First-principles data

Compound; Symmetry; System; Method; Calculated band-gap energy [eV]; experimental value
cadmium mercury selenide (CdHg₄Se₅); I4̄, #82; -; r²SCAN+D4; 0.0; -
4H-silicon carbide; P6₃mc, #186; +1% biaxial strain in the (10-10) plane, other dimensions held; PBEsol; 2.0; unstrained SiC (4H, P63mc): band gap 3.26 eV (300 K)
GaBP2; R3m; +1% biaxial strain in the (0001) plane; evGW@r²SCAN; 1.5; -
yttrium indium scandium telluride (YInSc₂Te₂); P4mm, #99; +1.6% biaxial strain in the (001) plane, other dimensions held; WC; 0.0; -
InAl₃Bi₄ intermetallic; P3m1, #156; on the lattice of InAl3Sb4; HISS; 0.6; -
LaNbS4; C2/c; -; vdW-DF3-opt1; 0.5; -
In2PBi; R3m; -; HSE06; 0.0; -
lithium yttrium sulfide (LiYS₂); P4/mmm, #123; -; WC; 0.3; -